CuErO₆Y₂ in P1 by r²SCAN -> formation enthalpy -3.1 eV/atom
CGaGeTi₂ in P2₁/m by r²SCAN -> formation enthalpy -0.7 eV/atom
KO₉RbSi₄ in R3 by r²SCAN -> formation enthalpy -2.8 eV/atom
LaP₂S₂Tm in Pnma by r2SCAN+rVV10 -> formation enthalpy -1.9 eV/atom
CuN₂Ti₃ in P6₃/mmc by r²SCAN -> formation enthalpy -1.3 eV/atom
ordered Hg₀.₅Cd₀.₅P₄ in P1̄ by r2SCANh -> formation enthalpy -0.1 eV/atom
F₁₂SnTa₂ in P2₁3 by r²SCAN -> formation enthalpy -3.3 eV/atom
As₃Ho₂O₁₂Tl in Fddd by r2SCAN+rVV10 -> formation enthalpy -2.2 eV/atom
C₂ScZr₃ in R3̄m by r²SCAN -> formation enthalpy -0.7 eV/atom
Al₆Be₂Os₃Y in P6/mmm by r²SCAN -> formation enthalpy -0.4 eV/atom
CrGaMoO₉V₃ in P321 by HSE06 -> formation enthalpy -2.4 eV/atom
Fe₂MgO₄ in Cmcm by r²SCAN -> formation enthalpy -2.0 eV/atom; vs lab value: Fe2MgO4 (α, cubic, Fd-3m): formation enthalpy = -2.114 eV/atom
Au₅La₂Pd₁₂ in R3̄m by r²SCAN -> formation enthalpy -0.4 eV/atom
N₄ScZr₃ in Pm3̄m by r²SCAN -> formation enthalpy -2.0 eV/atom
Al₆BeCo₂O₁₂ in R3̄m by r2SCAN+U -> formation enthalpy -3.0 eV/atom
Li2Te·2H2O in Cmmm by r2SCAN+rVV10 -> formation enthalpy -1.1 eV/atom
V42Ga13BC14 in Amm2, no spin by r²SCAN -> formation enthalpy -0.5 eV/atom
AuInSe₄Zn₂ in I4̄2m by HSE06 -> formation enthalpy -0.6 eV/atom
Hf2ZrGe3Sb2Te in P4/nmm by r2SCAN+rVV10 -> formation enthalpy -0.7 eV/atom
MnPtSi in Pnma by r²SCAN -> formation enthalpy -0.7 eV/atom
Al₂Mg₂₃P₄₈Sr₄₇ in Pm by LAK -> formation enthalpy -1.1 eV/atom
Hf₆NSb₂ in P2₁2₁2 by r²SCAN -> formation enthalpy -0.7 eV/atom
Mg4NiV3P16O48 in P-1 by r2SCAN+U -> formation enthalpy -2.5 eV/atom
Al₆Fe₅ in Immm by r²SCAN -> formation enthalpy -0.2 eV/atom